DFT results

Calculations on Au$_{2}$CoNi$_{2}$ (I4mm) with DFT (LDA) (remark: doubtful: it includes the strain energy of another functional's geometry) yield a formation energy from the elements of 0.17 eV atom⁻¹.
With SCAN, we obtain for GaK$_{3}$P$_{2}$ (C2/c) (remark: doubtful: it includes the strain energy of another functional's geometry) a formation energy from the elements of -0.46 eV atom⁻¹.
Calculations on Rb3K2LiP2 (R-3m) with WC (remark: doubtful: it includes the strain energy of another functional's geometry) yield a formation energy from the elements of -0.37 eV atom⁻¹.
Calculations on Ir2AlGa (Fm-3m) with hybrid DFT (HSE06) yield a formation energy from the elements of -0.88 eV atom⁻¹.
Calculations on HfO$_{4}$Sn (I$\bar{4}$m2) with hybrid DFT (HSE06) (remark: doubtful: it includes the strain energy of another functional's geometry) yield a formation energy from the elements of -2.69 eV atom⁻¹.
Calculations on BaPPd (P6$_{3}$/mmc) with TM yield a formation energy from the elements of -0.92 eV atom⁻¹.
With DFT-PBEsol, we obtain for chromium(II) selenide (P6$_{3}$/mmc) a formation energy from the elements of -0.24 eV atom⁻¹.
Calculations on ordered Hf$_{0.25}$Zr$_{0.75}$PtPd$_{2}$ (I4/mmm) with PET-OMat-S (machine-learned potential) yield a formation energy from the elements of -0.92 eV atom⁻¹.
With hybrid DFT (HSE06), we obtain for Au$_{2}$CuInPd (P3m1) a formation energy from the elements of -0.22 eV atom⁻¹.
Calculations on LaNi4Ga2Al (R-3m) with hybrid DFT (HSE06) yield a formation energy from the elements of -0.53 eV atom⁻¹.
Calculations on Pb$_{7}$S$_{5}$Se$_{2}$ (C2/m) with PET-MAD-S 1.6 (machine-learned potential) yield a formation energy from the elements of -0.70 eV atom⁻¹.
With DFT-PBEsol, we obtain for Ti12AlSi5C6 (P-62m) a formation energy from the elements of -0.87 eV atom⁻¹.
Calculations on As$_{3}$BiPu$_{4}$ (Pm$\bar{3}$m) with rVV10 yield a formation energy from the elements of -0.92 eV atom⁻¹.
With DFT-PBEsol, we obtain for AgLa$_{5}$S$_{8}$ (I$\bar{4}$) a formation energy from the elements of -1.99 eV atom⁻¹.
Calculations on Cd$_{2}$CuO$_{4}$Sn (Imm2) with rev-vdW-DF2 yield a formation energy from the elements of -0.92 eV atom⁻¹.
With MS2, we obtain for HfAuCuIn (F-43m) (remark: doubtful: it includes the strain energy of another functional's geometry) a formation energy from the elements of -0.34 eV atom⁻¹.
Calculations on Zn4NiAuGa2 (P4/mmm) with hybrid DFT (HSE06) (remark: doubtful: it includes the strain energy of another functional's geometry) yield a formation energy from the elements of -0.06 eV atom⁻¹.
Calculations on BiGeNaTe$_{3}$ (P3m1) with optB88-vdW (remark: doubtful: it includes the strain energy of another functional's geometry) yield a formation energy from the elements of -0.39 eV atom⁻¹.
With r2SCAN+rVV10, we obtain for Ir2Pt7 (P-31m) a formation energy from the elements of 0.05 eV atom⁻¹.
Calculations on AuHO (P$\bar{1}$) with RPA@r2SCAN (remark: doubtful: it includes the strain energy of another functional's geometry) yield a formation energy from the elements of 0.39 eV atom⁻¹.
With DFT (LDA), we obtain for Ni3Cu2 (R-3m) (remark: doubtful: it includes the strain energy of another functional's geometry) a formation energy from the elements of 0.02 eV atom⁻¹.
Calculations on ordered Ga$_{0.25}$Sc$_{0.25}$Al$_{0.5}$N (I$\bar{4}$m2) with BLYP (remark: doubtful: it includes the strain energy of another functional's geometry) yield a formation energy from the elements of -1.15 eV atom⁻¹.
Calculations on BiGeLiTe$_{3}$ (P3m1) with MS2 yield a formation energy from the elements of -0.36 eV atom⁻¹.
With DFT (r2SCAN), we obtain for TaCoSi (Cmcm) a formation energy from the elements of -0.60 eV atom⁻¹.
Calculations on BiI$_{6}$KMg (P312) with PET-OMAD-S (machine-learned potential) yield a formation energy from the elements of -1.03 eV atom⁻¹.
With DFT-PBEsol, we obtain for Au4In3Sb (P2/c) (remark: doubtful: it relaxed to a cell whose proportions differ from the given one's by over 8%) a formation energy from the elements of -0.18 eV atom⁻¹.
With PET-OMat-S (machine-learned potential), we obtain for MgMn$_{3}$SSe$_{3}$ (P3m1) a formation energy from the elements of -0.63 eV atom⁻¹.
Calculations on As$_{3}$B$_{2}$Ga$_{2}$Sb (P3m1) with DFT-PBEsol yield a formation energy from the elements of 0.18 eV atom⁻¹.
Calculations on Mg$_{7}$S$_{5}$SeTe (R3m) with PET-OMat-S (machine-learned potential) yield a formation energy from the elements of -1.29 eV atom⁻¹.
When GeNi3 (Pm-3m) is measured, the formation enthalpy is -117 kJ/mol, or -0.303 eV/atom. Calculations on GeNi$_{3}$ (P6$_{3}$/mmc) with vdW-DF-cx (remark: doubtful: it includes the strain energy of another functional's geometry) yield a formation energy from the elements of -0.30 eV atom⁻¹.
Calculations on ordered Hg$_{0.25}$Zn$_{0.75}$Se (I$\bar{4}$2m) with DFT-PBEsol yield a formation energy from the elements of -0.54 eV atom⁻¹.
Calculations on Al$_{8}$Ir$_{3}$Pt$_{2}$Rh$_{3}$ (C2/m) with DFT-PBEsol yield a formation energy from the elements of -0.99 eV atom⁻¹.